Calculations on ordered K1.5Na0.5MgSiO4 (No. 5) with r2SCAN+rVV10 yield a density ρ of 2.72 g/cm³, an energy relative to competing phases of 23 meV per atom and a cohesive energy per atom of 5.18 eV atom⁻¹.
Calculations on ScHf4Ir3Pt2Sn2Bi2Te (No. 44) with r2SCAN meta-GGA yield a density ρ of 12.87 g/cm³, an energy relative to competing phases of 38 meV per atom and a cohesive energy per atom of 5.96 eV atom⁻¹.
Calculations on Tl2Sb2O(PO4)2 (No. 60) with r2SCAN meta-GGA yield a density ρ of 5.11 g/cm³ and a cohesive energy per atom of 4.58 eV atom⁻¹.
Calculations on Mg12HfV4O18 (No. 10) with r2SCAN+U yield a density ρ of 4.65 g/cm³ and an energy relative to competing phases of 34 meV per atom.